First-principles data

1. IrO$_2$ (iridium oxide) (P4$_2$/mnm), cleavage along the (101) plane, rutile form, two oxygen-terminated surfaces, layer spacing at the cut 0.99 Å before cleavage: r2SCAN density of broken bonds 16.2 per nm², longitudinal elastic stiffness along the plane's normal 534 GPa
2. ZrAl$_3$ intermetallic (I4/mmm), cleavage along the (100) plane, D0₂₃, 2.00 Å plane spacing across the cut, Zr+Al-terminated on both sides: r2SCAN density of broken bonds 46.5 per nm², longitudinal elastic stiffness along the plane's normal 226 GPa
3. IrSi (Pnma), cleavage on the (001) plane, MnP-type structure, axes b < a < c, cut between atomic planes 0.79 Å apart, with Si outermost on both sides: r2SCAN density of broken bonds 33.3 per nm², longitudinal elastic stiffness along the plane's normal 409 GPa
4. Y (P6$_3$/mmc), cleavage along the (10$\bar{1}$0) plane, cleaved between atomic layers spaced 2.13 Å apart: r2SCAN (remark: a lower, probably false magnetic state was set aside) density of broken bonds 28.6 per nm², longitudinal elastic stiffness along the plane's normal 78 GPa